First-principles data

Within r2SCAN meta-GGA, an O atom (bonded to 3 In and 1 Ga; 3.38 Å from the defect) at an O vacancy holding one H (charge +1; as H on metal; the missing O was bonded to 4 In; nearest metals In at 2.2 Å, In at 2.2 Å, In at 2.4 Å, In at 2.6 Å and In at 3.6 Å) in amorphous In-Ga oxide (In:Ga = 2:1) (remark: not checked against measurements; a learned potential made the glass; without the cell's charged background, about 0.2 eV higher per unit of positive charge; with the core hole its sign may differ) is found to have an initial-state O 1s core-level binding energy shift relative to the O average in the defect-free film of 0.41 eV and an initial-state chemical shift of the O 1s XPS binding energy from the same atom's defect-free value of 0.04 eV. Within r2SCAN meta-GGA, an O atom (bonded to 3 Ga; 2.73 Å from the defect) at an O vacancy (charge +2; the missing O was bonded to 4 Ga; nearest metals Ga at 2.1 Å, Ga at 2.3 Å, Ga at 2.4 Å, Ga at 2.7 Å and Ga at 3.1 Å) in amorphous In-Ga oxide (In:Ga = 1:5) (remark: not checked against measurements; a learned potential made the glass; includes a lasting rearrangement of the glass; without the cell's charged background, about 0.2 eV higher per unit of positive charge; with the core hole its sign may differ) is found to have an initial-state O 1s core-level binding energy shift relative to the O average in the defect-free film of 0.34 eV and an initial-state chemical shift of the O 1s XPS binding energy from the same atom's defect-free value of 0.16 eV. Within r2SCAN meta-GGA, an O atom (bonded to 2 In and 1 Zn; to 2 In and 2 Zn without the defect; 3.51 Å from the defect) at an O vacancy holding one H (charge +1; as H on metal; the missing O was bonded to 1 In and 3 Zn; nearest metals In at 1.8 Å, Zn at 2.1 Å, Zn at 2.3 Å, Zn at 3.1 Å and Zn at 3.3 Å) in amorphous In-Zn oxide (In:Zn = 1:1) (remark: not checked against measurements; a learned potential made the glass; includes a lasting rearrangement of the glass; without the cell's charged background, about 0.2 eV higher per unit of positive charge; with the core hole its sign may differ) is found to have an initial-state O 1s core-level binding energy shift relative to the O average in the defect-free film of -0.29 eV and an initial-state chemical shift of the O 1s XPS binding energy from the same atom's defect-free value of -0.42 eV. Within r2SCAN meta-GGA, an O atom (bonded to 4 Zn; 3.53 Å from the defect) at an O vacancy holding one H (charge -1; as H on metal; the missing O was bonded to 1 Ga and 2 Zn; nearest metals Ga at 1.6 Å, Zn at 1.7 Å, Zn at 2.3 Å, Zn at 3.1 Å and Zn at 3.2 Å) in a-InGaZnO (In:Ga:Zn = 1:1:4) (remark: not checked against measurements; a learned potential made the glass; metals trap two of the electrons, and in HSE06 such forms are almost never as stable as charge +1; without the cell's charged background, about 0.2 eV higher per unit of positive charge; with the core hole its sign may differ) is found to have an initial-state O 1s core-level binding energy shift relative to the O average in the defect-free film of -0.07 eV and an initial-state chemical shift of the O 1s XPS binding energy from the same atom's defect-free value of -0.15 eV. An O atom (bonded to 1 Ga and 2 Zn; 2.99 Å from the defect) at an O vacancy (charge 0; the missing O was bonded to 1 Ga and 3 Zn; nearest metals Ga at 1.6 Å, Zn at 1.6 Å, Zn at 2.1 Å, Zn at 2.4 Å and Ga at 3.4 Å) in a-InGaZnO (In:Ga:Zn = 1:3:6) was studied in r2SCAN meta-GGA (remark: not checked against measurements; a learned potential made the glass; with the core hole its sign may differ), where its initial-state O 1s core-level binding energy shift relative to the O average in the defect-free film equals -0.21 eV and its initial-state chemical shift of the O 1s XPS binding energy from the same atom's defect-free value equals -0.23 eV. Within r2SCAN meta-GGA, an O atom (bonded to 4 In; 3.43 Å from the defect) at an O vacancy holding one H (charge -1; as H on metal; the missing O was bonded to 3 In; nearest metals In at 1.4 Å, In at 2.2 Å, In at 2.6 Å, In at 3.6 Å and Ga at 3.8 Å) in amorphous In-Ga-Zn oxide (In:Ga:Zn = 4:1:1) (remark: not checked against measurements; a learned potential made the glass; metals trap two of the electrons, and in HSE06 such forms are almost never as stable as charge +1; includes a lasting rearrangement of the glass; without the cell's charged background, about 0.2 eV higher per unit of positive charge; with the core hole its sign may differ) is found to have an initial-state O 1s core-level binding energy shift relative to the O average in the defect-free film of -0.02 eV and an initial-state chemical shift of the O 1s XPS binding energy from the same atom's defect-free value of 0.23 eV. Within r2SCAN meta-GGA, an O atom (bonded to 2 In and 1 Ga; 2.65 Å from the defect) at interstitial H (charge +1; as a hydroxyl; nearest metals Zn at 2.6 Å, In at 2.7 Å, In at 3.0 Å, In at 3.0 Å and In at 3.0 Å) in amorphous In-Ga-Zn oxide (In:Ga:Zn = 2:1:1) (remark: not checked against measurements; a learned potential made the glass; includes a lasting rearrangement of the glass; without the cell's charged background, about 0.2 eV higher per unit of positive charge; with the core hole its sign may differ) is found to have an initial-state O 1s core-level binding energy shift relative to the O average in the defect-free film of -0.48 eV and an initial-state chemical shift of the O 1s XPS binding energy from the same atom's defect-free value of -0.29 eV. An O atom (bonded to 4 In; 3.77 Å from the defect) (the lower in shift of 2 such) at an O vacancy with one H 3.3 Å away (charge -1; as H on metal; the missing O was bonded to 2 Ga and 1 Zn; the metals nearest to the vacant site are Ga at 1.6 Å, In at 2.0 Å, Ga at 2.2 Å, Zn at 3.3 Å and In at 3.7 Å) in a-InGaZnO (In:Ga:Zn = 10:1:1) was studied in r2SCAN meta-GGA (remark: not checked against measurements; a learned potential made the glass; it may ionize in a larger cell; metals trap two of the electrons, and in HSE06 such forms are almost never as stable as charge +1; includes a lasting rearrangement of the glass; without the cell's charged background, about 0.2 eV higher per unit of positive charge; with the core hole its sign may differ), where its initial-state O 1s core-level binding energy shift relative to the O average in the defect-free film equals -0.23 eV and its initial-state chemical shift of the O 1s XPS binding energy from the same atom's defect-free value equals 0.01 eV. An O atom (bonded to 1 In and 2 Ga; 2.36 Å from the defect) at an O vacancy (charge 0; the missing O was bonded to 2 Ga and 1 Zn; nearest metals Ga at 1.5 Å, Ga at 1.6 Å, Zn at 2.7 Å, Ga at 3.0 Å and Ga at 3.5 Å) in a-InGaZnO (In:Ga:Zn = 1:4:1) was studied in r2SCAN meta-GGA (remark: not checked against measurements; a learned potential made the glass; with the core hole its sign may differ), where its initial-state O 1s core-level binding energy shift relative to the O average in the defect-free film equals -0.08 eV and its initial-state chemical shift of the O 1s XPS binding energy from the same atom's defect-free value equals 0.12 eV. Within r2SCAN meta-GGA, an O atom (bonded to 2 Ga and 1 Zn; 3.99 Å from the defect) at interstitial H (charge +1; as a hydroxyl; nearest metals Ga at 2.3 Å, Ga at 2.3 Å, Zn at 2.4 Å, Ga at 2.7 Å and Zn at 3.0 Å) in amorphous Ga-Zn oxide (Ga:Zn = 1:1) (remark: not checked against measurements; a learned potential made the glass; includes a lasting rearrangement of the glass; without the cell's charged background, about 0.2 eV higher per unit of positive charge; with the core hole its sign may differ) is found to have an initial-state O 1s core-level binding energy shift relative to the O average in the defect-free film of 0.26 eV and an initial-state chemical shift of the O 1s XPS binding energy from the same atom's defect-free value of 0.08 eV. An O atom (bonded to 2 In and 2 Ga; 3.16 Å from the defect) at an O vacancy (charge 0; the missing O was bonded to 1 In and 2 Ga; nearest metals In at 1.7 Å, Ga at 1.8 Å, Ga at 2.6 Å, Ga at 3.1 Å and In at 3.8 Å) in a-InGaZnO (In:Ga:Zn = 3:2:1) was studied in r2SCAN meta-GGA (remark: not checked against measurements; a learned potential made the glass; with the core hole its sign may differ), where its initial-state O 1s core-level binding energy shift relative to the O average in the defect-free film equals -0.32 eV and its initial-state chemical shift of the O 1s XPS binding energy from the same atom's defect-free value equals -0.17 eV. Within r2SCAN meta-GGA, an O atom (bonded to 1 In and 2 Ga; 3.30 Å from the defect) at an O vacancy (charge 0; the missing O was bonded to 2 In and 1 Ga; nearest metals In at 1.3 Å, In at 1.8 Å, Ga at 2.9 Å, Zn at 3.3 Å and Zn at 3.5 Å) in a-InGaZnO (In:Ga:Zn = 1:3:2) (remark: not checked against measurements; a learned potential made the glass; with the core hole its sign may differ) is found to have an initial-state O 1s core-level binding energy shift relative to the O average in the defect-free film of -0.18 eV and an initial-state chemical shift of the O 1s XPS binding energy from the same atom's defect-free value of -0.22 eV. An O atom (bonded to 2 In and 2 Ga; 3.94 Å from the defect) at interstitial H (charge -1; as H on metal; nearest metals Ga at 1.7 Å, In at 2.3 Å, Ga at 2.9 Å, Ga at 3.2 Å and In at 3.3 Å) in a-InGaO (In:Ga = 3:1) was studied in r2SCAN meta-GGA (remark: not checked against measurements; a learned potential made the glass; usually not the lowest form at this charge; without the cell's charged background, about 0.2 eV higher per unit of positive charge; with the core hole its sign may differ), where its initial-state O 1s core-level binding energy shift relative to the O average in the defect-free film equals 0.69 eV and its initial-state chemical shift of the O 1s XPS binding energy from the same atom's defect-free value equals -0.11 eV. Within r2SCAN meta-GGA, an O atom (bonded to 1 In and 2 Ga; 2.90 Å from the defect) at interstitial H (charge +1; as a hydroxyl; nearest metals Ga at 2.3 Å, Ga at 2.4 Å, In at 2.5 Å, Ga at 3.0 Å and In at 3.0 Å) in a-InGaO (In:Ga = 1:2) (remark: not checked against measurements; a learned potential made the glass; without the cell's charged background, about 0.2 eV higher per unit of positive charge; with the core hole its sign may differ) is found to have an initial-state O 1s core-level binding energy shift relative to the O average in the defect-free film of -0.42 eV and an initial-state chemical shift of the O 1s XPS binding energy from the same atom's defect-free value of 0.18 eV. Within r2SCAN meta-GGA, an O atom (bonded to 1 In and 2 Ga; 3.58 Å from the defect) at an O vacancy holding one H (charge +1; as H on metal; the missing O was bonded to 1 In and 2 Zn; nearest metals Zn at 1.9 Å, Zn at 2.0 Å, In at 2.1 Å, In at 3.3 Å and Ga at 3.4 Å) in amorphous In-Ga-Zn oxide (In:Ga:Zn = 3:1:2) (remark: not checked against measurements; a learned potential made the glass; without the cell's charged background, about 0.2 eV higher per unit of positive charge; with the core hole its sign may differ) is found to have an initial-state O 1s core-level binding energy shift relative to the O average in the defect-free film of 0.20 eV and an initial-state chemical shift of the O 1s XPS binding energy from the same atom's defect-free value of 0.04 eV. An O atom (bonded to 2 Ga and 2 Zn; 3.15 Å from the defect) at interstitial H (charge +1; as a hydroxyl; nearest metals Zn at 2.4 Å, Ga at 2.5 Å, Ga at 2.8 Å, Ga at 2.8 Å and Ga at 2.9 Å) in a-GaZnO (Ga:Zn = 2:1) was studied in r2SCAN meta-GGA (remark: not checked against measurements; a learned potential made the glass; includes a lasting rearrangement of the glass; without the cell's charged background, about 0.2 eV higher per unit of positive charge; with the core hole its sign may differ), where its initial-state O 1s core-level binding energy shift relative to the O average in the defect-free film equals 0.54 eV and its initial-state chemical shift of the O 1s XPS binding energy from the same atom's defect-free value equals 0.08 eV. Within r2SCAN meta-GGA, an O atom (bonded to 3 In and 1 Zn; 3.60 Å from the defect) at an O vacancy holding one H (charge +1; as H on metal; the missing O was bonded to 3 In and 1 Zn; nearest metals In at 2.0 Å, In at 2.3 Å, Zn at 2.6 Å, In at 2.7 Å and In at 3.6 Å) in a-InZnO (In:Zn = 1:3) (remark: not checked against measurements; a learned potential made the glass; without the cell's charged background, about 0.2 eV higher per unit of positive charge; with the core hole its sign may differ) is found to have an initial-state O 1s core-level binding energy shift relative to the O average in the defect-free film of 0.12 eV and an initial-state chemical shift of the O 1s XPS binding energy from the same atom's defect-free value of 0.03 eV. Within r2SCAN meta-GGA, an O atom (bonded to 3 Zn; 3.40 Å from the defect) at an O vacancy (charge +2; the missing O was bonded to 2 Ga and 1 Zn; nearest metals Zn at 2.8 Å, Ga at 2.9 Å, Ga at 3.0 Å, Zn at 3.0 Å and Ga at 3.3 Å) in a-GaZnO (Ga:Zn = 1:2) (remark: not checked against measurements; a learned potential made the glass; includes a lasting rearrangement of the glass; without the cell's charged background, about 0.2 eV higher per unit of positive charge; with the core hole its sign may differ) is found to have an initial-state O 1s core-level binding energy shift relative to the O average in the defect-free film of -0.56 eV and an initial-state chemical shift of the O 1s XPS binding energy from the same atom's defect-free value of 0.12 eV. Within r2SCAN meta-GGA, an O atom (bonded to 3 In and 1 Zn; to 4 In and 1 Zn without the defect; 3.55 Å from the defect) at interstitial H (charge +1; as a hydroxyl; nearest metals In at 2.6 Å, In at 2.6 Å, In at 2.7 Å, In at 2.7 Å and In at 2.8 Å) in a-InGaZnO (In:Ga:Zn = 5:1:3) (remark: not checked against measurements; a learned potential made the glass; without the cell's charged background, about 0.2 eV higher per unit of positive charge; with the core hole its sign may differ) is found to have an initial-state O 1s core-level binding energy shift relative to the O average in the defect-free film of -0.17 eV and an initial-state chemical shift of the O 1s XPS binding energy from the same atom's defect-free value of 0.03 eV. An O atom (bonded to 2 In and 2 Zn; 3.36 Å from the defect) at an O vacancy holding two H (charge +2; as one H on metal and a hydroxyl; the missing O was bonded to 2 In and 1 Zn; nearest metals Zn at 1.9 Å, In at 2.0 Å, In at 2.0 Å, In at 3.2 Å and Zn at 3.9 Å) in a-InZnO (In:Zn = 1:2) was studied in r2SCAN meta-GGA (remark: not checked against measurements; a learned potential made the glass; without the cell's charged background, about 0.2 eV higher per unit of positive charge; with the core hole its sign may differ), where its initial-state O 1s core-level binding energy shift relative to the O average in the defect-free film equals 0.00 eV and its initial-state chemical shift of the O 1s XPS binding energy from the same atom's defect-free value equals -0.10 eV. An O atom (bonded to 2 In and 2 Ga; 3.62 Å from the defect) at an O vacancy holding one H (charge -1; as H on metal; the missing O was bonded to 3 In and 1 Ga; nearest metals In at 1.6 Å, Ga at 1.7 Å, In at 2.4 Å, In at 2.4 Å and Ga at 3.6 Å) in amorphous In-Ga oxide (In:Ga = 1:1) was studied in r2SCAN meta-GGA (remark: not checked against measurements; a learned potential made the glass; metals trap two of the electrons, and in HSE06 such forms are almost never as stable as charge +1; without the cell's charged background, about 0.2 eV higher per unit of positive charge; with the core hole its sign may differ), where its initial-state O 1s core-level binding energy shift relative to the O average in the defect-free film equals 0.34 eV and its initial-state chemical shift of the O 1s XPS binding energy from the same atom's defect-free value equals 0.15 eV. An O atom (bonded to 1 In and 2 Ga; to 2 In and 2 Ga without the defect; 2.72 Å from the defect) at an O vacancy holding one H (charge -1; as H on metal; the missing O was bonded to 1 In, 1 Ga and 2 Zn; nearest metals Zn at 1.3 Å, Ga at 1.9 Å, Zn at 1.9 Å, In at 2.6 Å and Ga at 3.2 Å) in amorphous phase of InGaZnO4 (3 K/ps quench) was studied in r2SCAN meta-GGA (remark: not checked against measurements; a learned potential made the glass; it may ionize in a larger cell; metals trap two of the electrons, and in HSE06 such forms are almost never as stable as charge +1; without the cell's charged background, about 0.2 eV higher per unit of positive charge; with the core hole its sign may differ), where its initial-state O 1s core-level binding energy shift relative to the O average in the defect-free film equals 0.34 eV and its initial-state chemical shift of the O 1s XPS binding energy from the same atom's defect-free value equals 0.02 eV. Within r2SCAN meta-GGA, an O atom (bonded to 1 In, 1 Ga and 1 Zn; 3.09 Å from the defect) at an O vacancy holding one H (charge -1; as H on metal; the missing O was bonded to 2 In, 1 Ga and 1 Zn; nearest metals Zn at 1.9 Å, In at 2.3 Å, In at 2.3 Å, Ga at 2.5 Å and In at 3.4 Å) in a-InGaZnO (In:Ga:Zn = 1:2:1) (remark: not checked against measurements; a learned potential made the glass; it may ionize in a larger cell; metals trap two of the electrons, and in HSE06 such forms are almost never as stable as charge +1; without the cell's charged background, about 0.2 eV higher per unit of positive charge; with the core hole its sign may differ) is found to have an initial-state O 1s core-level binding energy shift relative to the O average in the defect-free film of -0.35 eV and an initial-state chemical shift of the O 1s XPS binding energy from the same atom's defect-free value of -0.08 eV. An O atom (bonded to 3 Ga; 2.56 Å from the defect) at an O vacancy holding one H (charge +1; as H on metal; the missing O was bonded to 3 Ga; nearest metals Ga at 1.9 Å, Ga at 2.0 Å, Ga at 2.4 Å, Ga at 2.8 Å and Ga at 3.6 Å) in amorphous Ga2O3 was studied in r2SCAN meta-GGA (remark: not checked against measurements; a learned potential made the glass; without the cell's charged background, about 0.2 eV higher per unit of positive charge; with the core hole its sign may differ), where its initial-state O 1s core-level binding energy shift relative to the O average in the defect-free film equals 0.95 eV and its initial-state chemical shift of the O 1s XPS binding energy from the same atom's defect-free value equals 0.52 eV. Within r2SCAN meta-GGA, an O atom (bonded to 4 In; 3.99 Å from the defect) at interstitial H (charge +1; as a hydroxyl; nearest metals Zn at 2.4 Å, In at 2.6 Å, Zn at 2.7 Å, In at 2.7 Å and In at 2.8 Å) in a-InZnO (In:Zn = 5:1) (remark: not checked against measurements; a learned potential made the glass; without the cell's charged background, about 0.2 eV higher per unit of positive charge; with the core hole its sign may differ) is found to have an initial-state O 1s core-level binding energy shift relative to the O average in the defect-free film of 0.03 eV and an initial-state chemical shift of the O 1s XPS binding energy from the same atom's defect-free value of 0.00 eV. Within r2SCAN meta-GGA, an O atom (bonded to 2 In and 2 Zn; 3.60 Å from the defect) at an O vacancy (charge +2; the missing O was bonded to 3 In and 1 Zn; nearest metals In at 2.3 Å, In at 2.5 Å, In at 2.6 Å, In at 2.8 Å and Zn at 2.9 Å) in a-InZnO (In:Zn = 2:1) (remark: not checked against measurements; a learned potential made the glass; includes a lasting rearrangement of the glass; without the cell's charged background, about 0.2 eV higher per unit of positive charge; with the core hole its sign may differ) is found to have an initial-state O 1s core-level binding energy shift relative to the O average in the defect-free film of 0.20 eV and an initial-state chemical shift of the O 1s XPS binding energy from the same atom's defect-free value of -0.07 eV. An O atom (bonded to 3 Zn; to 1 In and 3 Zn without the defect; 2.92 Å from the defect) at interstitial H (charge -1; as H on metal; nearest metals Zn at 1.6 Å, In at 1.9 Å, Ga at 2.5 Å, Ga at 3.0 Å and Ga at 3.4 Å) in a-InGaZnO (In:Ga:Zn = 1:1:2) was studied in r2SCAN meta-GGA (remark: not checked against measurements; a learned potential made the glass; usually not the lowest form at this charge; includes a lasting rearrangement of the glass; without the cell's charged background, about 0.2 eV higher per unit of positive charge; with the core hole its sign may differ), where its initial-state O 1s core-level binding energy shift relative to the O average in the defect-free film equals -0.59 eV and its initial-state chemical shift of the O 1s XPS binding energy from the same atom's defect-free value equals -0.31 eV. Within r2SCAN meta-GGA, an O atom (bonded to 3 In and 1 Zn; 3.88 Å from the defect) at an O vacancy (charge +2; the missing O was bonded to 2 In and 2 Zn; nearest metals Zn at 2.1 Å, In at 2.3 Å, In at 2.3 Å, Zn at 2.4 Å and Zn at 3.5 Å) in a-InGaZnO (In:Ga:Zn = 2:1:3) (remark: not checked against measurements; a learned potential made the glass; without the cell's charged background, about 0.2 eV higher per unit of positive charge; with the core hole its sign may differ) is found to have an initial-state O 1s core-level binding energy shift relative to the O average in the defect-free film of 0.60 eV and an initial-state chemical shift of the O 1s XPS binding energy from the same atom's defect-free value of 0.52 eV. Within r2SCAN meta-GGA, an O atom (bonded to 1 In and 2 Ga; 2.73 Å from the defect) at an O vacancy (charge 0; the missing O was bonded to 3 In and 1 Ga; nearest metals In at 1.7 Å, In at 2.3 Å, Ga at 2.5 Å, Ga at 2.8 Å and In at 2.8 Å) in a-InGaZnO (In:Ga:Zn = 2:3:1) (remark: not checked against measurements; a learned potential made the glass; with the core hole its sign may differ) is found to have an initial-state O 1s core-level binding energy shift relative to the O average in the defect-free film of -0.30 eV and an initial-state chemical shift of the O 1s XPS binding energy from the same atom's defect-free value of -0.03 eV. An O atom (bonded to 1 Ga and 3 Zn; 3.66 Å from the defect) at interstitial H (charge -1; as a hydroxyl; nearest metals Zn at 2.5 Å, Zn at 2.6 Å, Zn at 2.7 Å, Zn at 2.8 Å and Zn at 2.9 Å) in a-GaZnO (Ga:Zn = 1:5) was studied in r2SCAN meta-GGA (remark: not checked against measurements; a learned potential made the glass; metals trap two of the electrons, and in HSE06 such forms are almost never as stable as charge +1; includes a lasting rearrangement of the glass; without the cell's charged background, about 0.2 eV higher per unit of positive charge; with the core hole its sign may differ), where its initial-state O 1s core-level binding energy shift relative to the O average in the defect-free film equals 0.38 eV and its initial-state chemical shift of the O 1s XPS binding energy from the same atom's defect-free value equals -0.19 eV. An O atom (bonded to 4 Zn; 2.76 Å from the defect) at an O vacancy with one H 4.0 Å away (charge -1; as H on metal; the missing O was bonded to 4 Zn; the metals nearest to the vacant site are In at 1.9 Å, Zn at 2.0 Å, Zn at 2.0 Å, Zn at 2.0 Å and In at 3.2 Å) in a-InZnO (In:Zn = 1:5) was studied in r2SCAN meta-GGA (remark: not checked against measurements; a learned potential made the glass; it may ionize in a larger cell; metals trap two of the electrons, and in HSE06 such forms are almost never as stable as charge +1; without the cell's charged background, about 0.2 eV higher per unit of positive charge; with the core hole its sign may differ), where its initial-state O 1s core-level binding energy shift relative to the O average in the defect-free film equals 0.39 eV and its initial-state chemical shift of the O 1s XPS binding energy from the same atom's defect-free value equals 0.31 eV. Within r2SCAN meta-GGA, an O atom (bonded to 1 In, 1 Ga and 1 Zn; 3.54 Å from the defect) at interstitial H (charge +1; as a hydroxyl; nearest metals In at 2.5 Å, In at 2.5 Å, In at 2.7 Å, Zn at 3.0 Å and In at 3.3 Å) in amorphous In-Ga-Zn oxide (In:Ga:Zn = 2:1:2) (remark: not checked against measurements; a learned potential made the glass; without the cell's charged background, about 0.2 eV higher per unit of positive charge; with the core hole its sign may differ) is found to have an initial-state O 1s core-level binding energy shift relative to the O average in the defect-free film of -0.04 eV and an initial-state chemical shift of the O 1s XPS binding energy from the same atom's defect-free value of 0.03 eV.